DFT results

gallium antimonate (P2/c) by PBEsol -> Voigt–Reuss–Hill shear modulus 94.64 GPa, Young's modulus (Voigt–Reuss–Hill average) 244.3 GPa, Γ-point frequency of the computational cell's topmost phonon branch 749.6 1/cm, ν (Hill average) 0.291, longitudinal sound velocity v_l (polycrystalline) 6.952 km/s, speed of sound (shear waves, polycrystal) 3.775 km/s
Ta2WMo2 (I4mm) by PET-OMat-S (machine-learned potential) -> Voigt–Reuss–Hill shear modulus 85.11 GPa, Young's modulus (Voigt–Reuss–Hill average) 228.1 GPa, C11 387.5 GPa, C12 164.8 GPa, C13 163.3 GPa, C33 381.1 GPa